Computed values

We ran r2SCAN with semicore states on a Zn atom (bonded to 4 O at 1.95 to 2.14 Å) in non-crystalline In-Zn oxide of metal composition In:Zn = 1:2 (no defects, quench #7) (remark: such values missed their lab check; a learned potential made the glass) and found that its ⁶⁷Zn quadrupolar coupling constant C_Q is 25.1 MHz.